First-principles data

Compound & Space group & System & Method & Remark & Result \\
\hline
K$_3$NbO$_2$S$_2$ & #42 & - & r²SCAN & - & ΔH$_f$ -1.97 eV per atom \\
BaRh$_2$B$_2$ & #139 & (101) surface plane, 11.0 Å thick & r²SCAN & - & workfunction 3.81 eV \\
Mg$_2$Ge$_2$S$_3$Te$_3$ & #8 & - & PBEsol & - & N(E) within ~0.4 eV of E$_F$ 0.272 states/eV per atom \\
KLiCu2Cl4 & I222 & (001) surface, 12.0 Å film & HSE06 & - & mean NN distance 2.324 Å; film thickness t from the outermost nuclear positions 11.02 Å; separation of the closest pair of atoms 2.134 Å \\
Cd4GeSe6 & Cc & In substituting for Cd (site 2 of 4), 1 in 16 & HSE06 & doubtful: it includes the strain energy of another functional's geometry & substitution energy E$_{sub}$ 0.90 eV \\
Ca$_2$RhAl$_3$ & #166 & v$_\text{Al}$ (q = 0), cell size N$_{atoms}$ = 24 & r²SCAN & - & N(E) within ~0.4 eV of E$_F$ 0.498 states/eV per atom \\
CaAu$_2$In$_2$ & #2 & Cd$_\text{In}$ (5-fold site), 1 of 12 replaced & PBEsol & - & substitution energy E$_{sub}$ 0.16 eV \\
CaCu$_2$Zn$_9$ & #191 & Al$_\text{Zn}$ (8-fold site), 1 of 27 replaced & PBEsol & - & substitution energy E$_{sub}$ -0.21 eV \\